First-principles data

CSe2 in Pa-3, at 4 GPa / SCAN (remark: doubtful: it includes the strain energy of another functional's geometry) / ΔH relative to P42/mnm: -16.76 meV atom⁻¹
orthorhombic CS$_2$ in Cmce, at 2 GPa / RPA@r²SCAN / ΔH relative to P42/mnm: -18.64 meV atom⁻¹